[r2SCAN] cubic Ru9 Sb8 Zn7 [Fm-3m], pair of Ru_Zn and Zn_Ru antisite defects, charge: 0: defect formation energy E_form of a closely spaced antisite pair = 0.97 eV
[r2SCAN with HSE06 band edges] monoclinic As2 Hf2 Ir1 Rh1 [Pm], point defect Ge_{As}, site 1b at 0.62 0.5 0.38, in the growth that favours it most: energy of formation for net charge 0 with the electron chemical potential at the VBM = 0.30 eV, energy of formation for net charge -1 with the electron chemical potential at the VBM = 0.32 eV
[r2SCAN+rVV10 with HSE06 band edges] orthorhombic La1 Te3 Y1 [Cmcm], point defect Mg_{Y}, in the growth that favours it most: energy of formation for net charge 0 with the electron chemical potential at the VBM = 0.65 eV, energy of formation for net charge -1 with the electron chemical potential at the VBM = 0.66 eV
[r2SCAN] monoclinic Cu2 S1 Se3 Si1 Zn1 (11-1) [Cm], half a plane of Zn termination above S and, on the other side, half a plane of Zn termination above Se: average surface formation energy = 0.53 J m-2, mean tensile surface stress averaged over in-plane directions = -0.4 N/m
[r2SCAN] benitoite-type BaTiSi3O9, neutral point defect Vac_{Si}, Si-rich: total moment difference (final − initial) = 0.0 Bohr magnetons
[r2SCAN with HSE06 band edges] tetragonal N2 Sr1 Ti1 [P4/nmm], point defect Vac_{N}, site 2a at 0.75 0.25 0, in the growth that favours it most: energy of formation for net charge +3 with the electron chemical potential at the VBM = -2.69 eV, energy of formation for net charge +2 with the electron chemical potential at the VBM = -2.14 eV, energy of formation for net charge +1 with the electron chemical potential at the VBM = -1.15 eV, energy of formation for net charge 0 with the electron chemical potential at the VBM = 0.80 eV
[r2SCAN] LiPdGaF6 [P-31c], (10-10) surface, ending in half a plane of Pd2F4 over LiGaF4: energy of filled surface states above the top of the valence band = 0.62 eV, bulk CBM minus lowest unoccupied surface-state energy = 0.35 eV, average surface stress (fxx + fyy)/2 (positive in tension) = -0.8 N/m
[r2SCAN with HSE06 band edges] Ba6SrZr(BO3)6 [R-3], Ni on Zr's site, in the growth that favours it most (remark: further charges may be stable): energy of formation for net charge 0 with the electron chemical potential at the VBM = 0.87 eV, energy of formation for net charge -1 with the electron chemical potential at the VBM = 2.55 eV, energy of formation for net charge -2 with the electron chemical potential at the VBM = 4.60 eV, energy of formation for net charge -3 with the electron chemical potential at the VBM = 9.90 eV, energy of formation for net charge -4 with the electron chemical potential at the VBM = 15.39 eV
[r2SCAN] HoNi2B2C [I4/mmm], (001) surface, ending in B over 2 Ni: vacuum work function = 5.59 eV
[r2SCAN] orthorhombic Al10 Fe2 Y1 [Cmcm], dilute P dopant (remark: it replaces Al): enthalpy of dissolution per solute atom at saturation = 1.67 eV, solute-induced volume change = -4.8 Å³ per solute atom
[HSE06] LaAgTeS [R-3m], (0001) surface, ending in Ag over Te, from the bulk band edges: VBM depth below vacuum = 5.64 eV
[HSE06] 2H-MoS2 [P63/mmc], C on S's site next to F on S's site: pair binding energy for C_{S}⁰ + F_{S}⁰ → (C_{S}-F_{S})⁰ (energy cost of separating the pair) = 0.69 eV, pair binding energy for C_{S}⁻ + F_{S}⁰ → (C_{S}-F_{S})⁻ (energy cost of separating the pair) = 0.91 eV, pair binding energy for C_{S}⁻ + F_{S}⁻ → (C_{S}-F_{S})²⁻ (energy cost of separating the pair) = 0.90 eV
[r2SCAN with HSE06 band edges] tetragonal Ag1 Al1 Cd2 O4 [I-42m], point defect N_{O}, in equilibrium with the phases into which the crystal would decompose (remark: further charges may be stable): defect formation energy at mid-gap = 4.51 eV
[r2SCAN+rVV10 with HSE06 band edges] orthorhombic S4 Sn1 Sr2 [Ama2], point defect Sb_{Sn} (remark: further charges may be stable): ZPL for capture of a valence-band hole (initial charge state -1) = 2.12 eV, lattice reorganization energy λ (h⁺ capture, initial q = -1) = 1.05 eV, ⟨ħω⟩ (h⁺ capture, initial q = -1) = 16 meV, lower bound to the Huang-Rhys S factor for hole capture at a centre in charge state -1 = 65.5, ΔEb (classical, nonradiative hole capture, q = -1) = 0.27 eV, PL band maximum ħω_max for radiative capture of a VBM hole in charge state -1 = 1.06 eV
[r2SCAN+rVV10] ZnBeTe2 [Pmn21], (010) surface, ending in ZnTe over BeTe, from the bulk band edges: VBM depth below vacuum = 5.26 eV
[r2SCAN] CsSbClF3 [I-42m], (100) surface, ending in 2 F over Sb2Cl, half a plane of F, half a plane of F and Cs4Cl2, from the bulk band edges: electron affinity = 3.48 eV